{"compound": "IrRhCoCu", "space_group": "P3m1", "method": "PBEsol", "net magnetization [μB/atom]": 0.66}
{"compound": "Li2Mn3Te4", "space_group": "Cm", "method": "HSE06", "net magnetization [μB/atom]": 1.67}
{"compound": "double perovskite Sr2CuOsO6", "method": "r²SCAN+D3(BJ)-ATM", "net magnetization [μB/atom]": 0.24}
{"compound": "Ta2NiS4", "space_group": "P-3m1", "method": "PBEsol+SOC", "net magnetization [μB/atom]": 0.08}
{"compound": "Fe2Ti3O8", "space_group": "C2/m", "method": "SOGGA", "net magnetization [μB/atom]": 0.62}
{"compound": "MnAg7AuCu2", "space_group": "Cm", "method": "LDA", "net magnetization [μB/atom]": 0.37}
{"compound": "VMo2O8", "space_group": "P-3m1", "method": "vdW-DF2", "net magnetization [μB/atom]": 0.09}
{"compound": "CaMn2Bi2(010) slab", "space_group": "P2_1/m", "system": "6.1 Å thick film", "method": "LDA", "remark": "not the ground state", "net magnetization [μB/atom]": 1.40}
{"compound": "BaSr2Fe2O6(101) slab", "space_group": "I4/mmm", "system": "3.8 Å thick film", "method": "r2SCAN", "remark": "not the ground state", "net magnetization [μB/atom]": 0.91}
{"compound": "SrMnTeO6(11-20) slab", "space_group": "P312", "system": "10.2 Å thick film", "method": "BEEF-vdW", "net magnetization [μB/atom]": 0.33}
{"compound": "dicalcium manganate(010) slab", "space_group": "Pbam", "system": "13.9 Å thick film", "method": "PBEsol+U", "net magnetization [μB/atom]": 0.43}
{"compound": "Mn4GaAl5(100) slab", "space_group": "C2/m", "system": "11.8 Å thick film", "method": "r2SCAN", "net magnetization [μB/atom]": 1.29}
{"compound": "Rb2TlFeO4", "space_group": "I-4", "method": "rSCAN", "remark": "not the ground state", "net magnetization [μB/atom]": 0.62}
{"compound": "CoRu3Ag6Cu6", "space_group": "Pm", "method": "PBEsol", "net magnetization [μB/atom]": 0.12}
{"compound": "CrZrCN", "space_group": "R3m", "method": "PBEsol", "remark": "not the ground state", "net magnetization [μB/atom]": 0.53}
{"compound": "EuTiO3Cl", "system": "(100) surface slab, ≈9 Å thick, O → S substitution at the outermost O sites", "method": "r2SCAN", "net magnetization [μB/atom]": 1.00}
{"compound": "Ir6NiGa5(001) slab", "space_group": "Immm", "system": "12.7 Å thick film", "method": "PBEsol", "net magnetization [μB/atom]": 0.06}
{"compound": "Mn2Zr2CGe2(100) slab", "space_group": "I4/mmm", "system": "5.7 Å thick film", "method": "HSE03", "net magnetization [μB/atom]": 1.15}
{"compound": "VNiSi", "space_group": "Pnma", "system": "(010) surface, 3.5 Å film", "method": "HSE06", "net magnetization [μB/atom]": 0.51}
{"compound": "Ir2Co(001) slab", "space_group": "I4/mmm", "system": "10.9 Å thick film", "method": "HSE06", "net magnetization [μB/atom]": 1.09}
{"compound": "TiCoNiCu", "space_group": "P4mm", "system": "(110) surface, 4.2 Å film", "method": "AM05", "remark": "doubtful", "net magnetization [μB/atom]": 0.00}
{"compound": "Co2Ni3", "space_group": "C2/m", "method": "optB86b-vdW", "net magnetization [μB/atom]": 1.03}
{"compound": "CeAu4Zn2", "space_group": "I4/mmm", "system": "(100) surface, 10.4 Å film", "method": "r2SCAN", "net magnetization [μB/atom]": 0.15}
{"compound": "ScCo4Sb2(100) slab", "space_group": "P4_2/mnm", "system": "10.9 Å thick film", "method": "HSE06", "net magnetization [μB/atom]": 1.05}
{"compound": "Mg2Mn2Te3Se", "space_group": "Fmm2", "method": "WC", "remark": "not the ground state", "net magnetization [μB/atom]": 1.25}
{"compound": "Cs2IrClBr5(100) slab", "space_group": "I4mm", "system": "7.4 Å thick film", "method": "HSE06", "net magnetization [μB/atom]": 0.11}
{"compound": "SrRuPb2O6", "space_group": "P21/c", "system": "(001) surface, 12.4 Å film", "method": "vdW-DF-cx", "net magnetization [μB/atom]": 0.11}
{"compound": "Ru3Co(10-10) slab", "space_group": "P6_3/mmc", "system": "9.1 Å thick film", "method": "PBEsol+SOC", "net magnetization [μB/atom]": 0.20}
{"compound": "CoTiO3", "space_group": "R-3", "system": "(0001) surface, 13.8 Å film", "method": "PBEsol", "net magnetization [μB/atom]": 0.60}
{"compound": "monostrontium ruthenate", "space_group": "Imma", "measured": "SrRuO3 (Pnma): saturation moment per atom 0.32 μB", "method": "PBEsol", "net magnetization [μB/atom]": 0.36}
{"compound": "ScZrRuCo", "space_group": "P4mm", "system": "(110) surface, 9.0 Å film", "method": "HSE06", "net magnetization [μB/atom]": 0.19}
{"compound": "iron monoxide", "space_group": "Fm-3m", "method": "AM05", "net magnetization [μB/atom]": 2.00}